Compound & System & Method & Remark & Result \\
\hline
first transition state for hydrolysis of the Si-O bond of the SiO$_{2}$ cluster model SiF$_{3}$-OSi(OH)$_{3}$ in aqueous solution & 4 further explicit waters, in pure water, associative path; at this point: Si-O forms & ωB97M-V/SMD//B3LYP-D4 & the vibrations don't confirm a saddle & WBI(Si–O_leaving) 0.77; partial charge on the central Si from IAO population analysis 2.10 e; IAO-derived partial atomic charge on the O being displaced -1.02 e; Si-O Wiberg bond order (forming bond) 0.18 \\
2nd intermediate of water, aided by NH$_{3}$, cleaving the Si–O bond of Si(OSiH$_{3}$)$_{3}$–OH (cluster model, SiO$_{2}$) in aqueous solution & 3 further explicit waters, etchant at 1 mol/L, associative path; at this point: adduct & ωB97M-V/SMD//B3LYP-D4 & - & WBI(Si–O_leaving) 0.66; partial charge on the central Si from IAO population analysis 1.85 e; IAO-derived partial atomic charge on the O being displaced -0.87 e \\
initial intermediate in aqueous-phase Si–O bond breaking by HF$_{2}$⁻ in the SiF$_{3}$–OSiH$_{3}$ cluster model of SiO$_{2}$ & 1 further explicit water, etchant at 1 mol/L, associative path; at this point: adduct & ωB97M-V/SMD//B3LYP-D4 & - & WBI(Si–O_leaving) 0.66; partial charge on the central Si from IAO population analysis 2.05 e; IAO-derived partial atomic charge on the O being displaced -1.01 e \\
intermediate in the aqueous cleavage of the Si-O bond of SiH2(SiH3)-OH (a cluster model of silicon) by water & 3 further explicit waters, in pure water, associative path; at this point: adduct & ωB97M-V/SMD//B3LYP-D4 & - & WBI(Si–O_leaving) 0.47; partial charge on the central Si from IAO population analysis 0.89 e; IAO-derived partial atomic charge on the O being displaced -0.91 e \\
TS2 for H$_{3}$O⁺-promoted hydrolytic cleavage of the Si–O bond of Si(OSiH$_{3}$)F$_{2}$–OSiH$_{3}$, a cluster model of SiO$_{2}$, in water & 4 further explicit waters, etchant at 1 mol/L, associative path; at this point: 2 H transfers & ωB97M-V/SMD//B3LYP-D4 & - & WBI(Si–O_leaving) 0.47; partial charge on the central Si from IAO population analysis 1.97 e; IAO-derived partial atomic charge on the O being displaced -0.92 e \\
the third transition state in the aqueous cleavage of the Si-O bond of Si(OH)2F-OSiH3 (a cluster model of SiO2) by water & 4 further explicit waters, in pure water, associative path; at this point: H transfer & ωB97M-V/SMD//B3LYP-D4 & - & WBI(Si–O_leaving) 0.41; partial charge on the central Si from IAO population analysis 1.92 e; IAO-derived partial atomic charge on the O being displaced -0.90 e \\
initial intermediate in aqueous-phase Si–O bond breaking by HF$_{2}$⁻ in the Si(OH)$_{3}$–OSi(OSiH$_{3}$)$_{3}$ cluster model of SiO$_{2}$ & 3 further explicit waters, etchant at 1 mol/L, associative path; at this point: adduct & ωB97M-V/SMD//B3LYP-D4 & - & WBI(Si–O_leaving) 0.51; partial charge on the central Si from IAO population analysis 1.90 e; IAO-derived partial atomic charge on the O being displaced -1.01 e; Wiberg bond order of the new Si–F bond 0.48 \\
the first intermediate in the aqueous cleavage of the Si-O bond of SiF3-OAl(OH)3⁻ (a cluster model of a silicate of Al) by acid hydrolysis with H3O⁺ & 3 further explicit waters, etchant at 1 mol/L, associative path; at this point: adduct & ωB97M-V/SMD//B3LYP-D4 & - & WBI(Si–O_leaving) 0.78; partial charge on the central Si from IAO population analysis 1.98 e; IAO-derived partial atomic charge on the O being displaced -1.08 e \\
first transition state in the aqueous cleavage of the Si-O bond of Si(OSiH3)2(O⁻)-OSiH3 (a cluster model of SiO2 in an alkali) by acid hydrolysis with H3O⁺ & 3 further explicit waters, etchant at 1 mol/L, associative path; at this point: Si-O forms & ωB97M-V/SMD//B3LYP-D4 & - & WBI(Si–O_leaving) 0.69; partial charge on the central Si from IAO population analysis 1.88 e; IAO-derived partial atomic charge on the O being displaced -1.02 e; Si-O Wiberg bond order (forming bond) 0.23 \\
intermediate in the aqueous cleavage of the Si-O bond of Si(OH)3-OAs(OH)2 (a cluster model of arsenic-doped oxide) by F⁻ with NH4⁺ & 3 further explicit waters, etchant at 1 mol/L, its parts already together, associative path; at this point: adduct & ωB97M-V/SMD//B3LYP-D4 & - & WBI(Si–O_leaving) 0.56; partial charge on the central Si from IAO population analysis 1.89 e; IAO-derived partial atomic charge on the O being displaced -0.95 e; Wiberg bond order of the new Si–F bond 0.48 \\
fourth first-order saddle point for hydrolytic rupture of the Si-O bond of the Si(OH)F$_{2}$-OSiH$_{3}$ cluster (a model of SiO$_{2}$) in aqueous solution & 4 further explicit waters, in pure water, associative path; at this point: Si-O breaks & ωB97M-V/SMD//B3LYP-D4 & - & WBI(Si–O_leaving) 0.25; partial charge on the central Si from IAO population analysis 1.99 e; IAO-derived partial atomic charge on the O being displaced -0.87 e \\
intermediate in the aqueous cleavage of the Si-O bond of Si(OH)3-OPO(OH)2 (a cluster model of phosphosilicate glass) by HF with HCl & 3 further explicit waters, etchant at 1 mol/L, its parts already together, associative path; at this point: adduct & ωB97M-V/SMD//B3LYP-D4 & - & WBI(Si–O_leaving) 0.46; partial charge on the central Si from IAO population analysis 1.94 e; IAO-derived partial atomic charge on the O being displaced -0.97 e; Wiberg bond order of the new Si–F bond 0.52 \\
second transition state for hydrolysis of the Si–O bond in the SiO$_{2}$ cluster model Si(OH)$_{2}$F-OSi(OH)$_{3}$ in water & 2 further explicit waters, in pure water, associative path; at this point: H transfer & ωB97M-V/SMD//B3LYP-D4 & - & WBI(Si–O_leaving) 0.56; partial charge on the central Si from IAO population analysis 1.94 e; IAO-derived partial atomic charge on the O being displaced -1.05 e \\
intermediate (INT) along the aqueous-phase pathway for Si–O bond breaking by the OH⁻ anion in the Si(OH)$_{3}$-OSiH$_{3}$ cluster model of SiO$_{2}$ & 6 further explicit waters, etchant at 1 mol/L, associative path; at this point: adduct & ωB97M-V/SMD//B3LYP-D4 & - & WBI(Si–O_leaving) 0.51; partial charge on the central Si from IAO population analysis 1.85 e; IAO-derived partial atomic charge on the O being displaced -1.02 e \\
second transition state in the aqueous cleavage of the Si-O bond of Si(OH)3-OSi(NH2)3 (a cluster model of silicon oxynitride) by H3PO4 & 3 further explicit waters, etchant at 1 mol/L, associative path; at this point: Si-O breaks and 2 H transfers & ωB97M-V/SMD//B3LYP-D4 & - & WBI(Si–O_leaving) 0.38; partial charge on the central Si from IAO population analysis 1.88 e; IAO-derived partial atomic charge on the O being displaced -0.93 e \\
transition state in the aqueous cleavage of the Si-O bond of Si(C(CH3)3)(CH3)2-OSiH3 (a cluster model of a silylated oxide or low-k film) by HF with H3O⁺ & 3 further explicit waters, etchant at 1 mol/L, its parts already together, direct path with no adduct; at this point: Si-F forms, Si-O breaks and 3 H transfers & ωB97M-V/SMD//B3LYP-D4 & - & WBI(Si–O_leaving) 0.41; partial charge on the central Si from IAO population analysis 1.48 e; IAO-derived partial atomic charge on the O being displaced -0.84 e; Si-F Wiberg bond order (forming bond) 0.21 \\
the second transition state in the aqueous cleavage of the Si-O bond of Si(OH)2F-OSi(OH)3 (a cluster model of SiO2) by F⁻ & 2 further explicit waters, etchant at 1 mol/L, associative path; at this point: Si-O breaks & ωB97M-V/SMD//B3LYP-D4 & - & WBI(Si–O_leaving) 0.14; partial charge on the central Si from IAO population analysis 2.02 e; IAO-derived partial atomic charge on the O being displaced -1.07 e \\
second intermediate along the pathway by which H$_{3}$PO$_{4}$ breaks the Si–O bond of Si(OH)$_{2}$F-OSiH$_{3}$ (a cluster representing SiO$_{2}$) in water & no further explicit waters, etchant at 1 mol/L, associative path; at this point: adduct & ωB97M-V/SMD//B3LYP-D4 & - & WBI(Si–O_leaving) 0.30; partial charge on the central Si from IAO population analysis 1.96 e; IAO-derived partial atomic charge on the O being displaced -0.84 e \\
the second intermediate in the aqueous cleavage of the Si-O bond of Si-OH at a corner of the cube Si8O12, whose other corners bear H (a cluster model of SiO2) by HF2⁻ & 3 further explicit waters, etchant at 1 mol/L, associative path; at this point: adduct & ωB97M-V/SMD//B3LYP-D4 & - & WBI(Si–O_leaving) 0.42; partial charge on the central Si from IAO population analysis 1.94 e; IAO-derived partial atomic charge on the O being displaced -0.73 e; Wiberg bond order of the new Si–F bond 0.60 \\
first transition state in the aqueous cleavage of the Si-O bond of SiF-O at a corner of the cube Si8O12, whose other corners bear H (a cluster model of SiO2) by F⁻ & 3 further explicit waters, etchant at 1 mol/L, associative path; at this point: Si-F forms & ωB97M-V/SMD//B3LYP-D4 & - & WBI(Si–O_leaving) 0.71; partial charge on the central Si from IAO population analysis 1.98 e; IAO-derived partial atomic charge on the O being displaced -1.00 e; Si-F Wiberg bond order (forming bond) 0.18 \\
second intermediate of the Si(OSiH$_{3}$)F$_{2}$–OSiH$_{3}$ cluster (modelling SiO$_{2}$) during hydrolytic cleavage of its Si–O bond in water & 6 further explicit waters, in pure water, associative path; at this point: adduct & ωB97M-V/SMD//B3LYP-D4 & - & WBI(Si–O_leaving) 0.69; partial charge on the central Si from IAO population analysis 1.94 e; IAO-derived partial atomic charge on the O being displaced -1.02 e \\
first transition state in the aqueous cleavage of the Si-O bond of Si(OH)3-OSO2OH (a cluster model of SiO2 in sulfuric acid) by HO2⁻ (keeping its O-O bond) & 3 further explicit waters, etchant at 1 mol/L, associative path; at this point: Si-O forms & ωB97M-V/SMD//B3LYP-D4 & - & WBI(Si–O_leaving) 0.58; partial charge on the central Si from IAO population analysis 1.89 e; IAO-derived partial atomic charge on the O being displaced -0.96 e; Si-O Wiberg bond order (forming bond) 0.22 \\
third intermediate in breaking the Si-O bond of the SiO$_{2}$ model cluster Si(OH)$_{3}$-OSi(OH)$_{3}$ with water, in water & 6 further explicit waters, in pure water, associative path; at this point: adduct & ωB97M-V/SMD//B3LYP-D4 & - & WBI(Si–O_leaving) 0.34; partial charge on the central Si from IAO population analysis 1.89 e; IAO-derived partial atomic charge on the O being displaced -0.86 e \\
second transition state in the aqueous cleavage of the Si-O bond of Si(OH)F2-OH by H3PO4 with H3O⁺ & 3 further explicit waters, etchant at 1 mol/L, its parts already together, associative path; at this point: H transfer & ωB97M-V/SMD//B3LYP-D4 & - & WBI(Si–O_leaving) 0.50; partial charge on the central Si from IAO population analysis 1.99 e; IAO-derived partial atomic charge on the O being displaced -0.79 e \\
second transition state in the aqueous cleavage of the Si-O bond of Si(CH3)(OH)2-OSi(OH)3 (a cluster model of a low-k organosilicate) by HF with HCl & 3 further explicit waters, etchant at 1 mol/L, its parts already together, associative path; at this point: H transfer & ωB97M-V/SMD//B3LYP-D4 & - & WBI(Si–O_leaving) 0.45; partial charge on the central Si from IAO population analysis 1.84 e; IAO-derived partial atomic charge on the O being displaced -0.96 e \\
the intermediate in the aqueous cleavage of the Si-O bond of Si(CH3)(OH)2-OSiH3 (a cluster model of a low-k organosilicate) by acid hydrolysis with H3O⁺ & 6 further explicit waters, etchant at 1 mol/L, associative path; at this point: adduct & ωB97M-V/SMD//B3LYP-D4 & - & WBI(Si–O_leaving) 0.35; partial charge on the central Si from IAO population analysis 1.78 e; IAO-derived partial atomic charge on the O being displaced -0.84 e \\
the second transition state in the aqueous cleavage of the Si-O bond of Si(OH)3-OB(OH)3⁻ (a cluster model of borosilicate glass) by two HF & 3 further explicit waters, etchant at 1 mol/L, its parts already together, associative path; at this point: H transfer & ωB97M-V/SMD//B3LYP-D4 & - & WBI(Si–O_leaving) 0.58; partial charge on the central Si from IAO population analysis 1.90 e; IAO-derived partial atomic charge on the O being displaced -0.91 e \\
the first transition state in the aqueous cleavage of the Si-O bond of SiH3-OH by OH⁻ & 3 further explicit waters, etchant at 1 mol/L, associative path; at this point: Si-O forms & ωB97M-V/SMD//B3LYP-D4 & - & WBI(Si–O_leaving) 0.73; partial charge on the central Si from IAO population analysis 1.02 e; IAO-derived partial atomic charge on the O being displaced -0.93 e; Si-O Wiberg bond order (forming bond) 0.16 \\
second transition state in the aqueous cleavage of the Si-O bond of Si(OH)3-OGa(OH)2(H2O) (a cluster model of a silicate of Ga) by water (helped by H3PO4) & 3 further explicit waters, etchant at 1 mol/L, associative path; at this point: Si-O breaks & ωB97M-V/SMD//B3LYP-D4 & - & WBI(Si–O_leaving) 0.21; partial charge on the central Si from IAO population analysis 1.91 e; IAO-derived partial atomic charge on the O being displaced -0.86 e \\
1st intermediate of aq. Si-O cleavage by H$_{3}$PO$_{4}$ (Si(OH)F$_{2}$-OSiH$_{3}$, cluster model for SiO$_{2}$) & no further explicit waters, etchant at 1 mol/L, associative path; at this point: adduct & ωB97M-V/SMD//B3LYP-D4 & - & WBI(Si–O_leaving) 0.71; partial charge on the central Si from IAO population analysis 1.99 e; IAO-derived partial atomic charge on the O being displaced -1.02 e \\
second transition state in the aqueous cleavage of the Si-O bond of Si(OH)F2-OH by H2F3⁻ & 3 further explicit waters, etchant at 1 mol/L, associative path; at this point: H transfer & ωB97M-V/SMD//B3LYP-D4 & - & WBI(Si–O_leaving) 0.61; partial charge on the central Si from IAO population analysis 2.01 e; IAO-derived partial atomic charge on the O being displaced -0.80 e \\
the intermediate in the aqueous cleavage of the Si-O bond of Si(GeH3)3-OH (a cluster model of SiGe) by water (helped by H3PO4) & 3 further explicit waters, etchant at 1 mol/L, associative path; at this point: adduct & ωB97M-V/SMD//B3LYP-D4 & - & WBI(Si–O_leaving) 0.44; partial charge on the central Si from IAO population analysis 0.52 e; IAO-derived partial atomic charge on the O being displaced -0.72 e \\